compound & method & interface energy E_int [J m-2] \\
\hline
W5Si3 in contact with ZnO(10-10) & r2SCAN & 1.26 \\
Cr in contact with Cd2SeTe(110) & r2SCAN & 1.56 \\
TaB on InAlP2(001) & r2SCAN & 1.60 \\
Ni2B in contact with Ge(001) & r2SCAN & 1.17 \\